Calculated properties

compound	case	functional	remark	log10 of the net rate per site in s⁻¹, ignoring competing reactions (150 °C)	log10 of the net rate per site in s⁻¹, ignoring competing reactions (250 °C)	log10 of the net rate per site in s⁻¹, ignoring competing reactions (350 °C)	log10 of the net rate per site in s⁻¹, ignoring competing reactions (450 °C)
Si-H-terminated α-cristobalite SiO2(101) (4.9 groups/nm²)	reaction Ru(PhEt)(Et-chd) → RuC16H22(H)* (in which its Ru-C bond parts, with what it took from the surface in brackets; Ru(PhEt)(Et-chd) = (1-ethyl-1,4-cyclohexadiene)(ethylbenzene)ruthenium), 10 Pa gas pressure, 1.63 nm² cell	transition-state theory on r²SCAN+rVV10	this method missed its lab check on sticking probabilities; a lower path may exist; the product can fall back, so it assumes a further step that takes 1 s; with estimated vibrations	-12.7	-10.4	-9.6	-10.0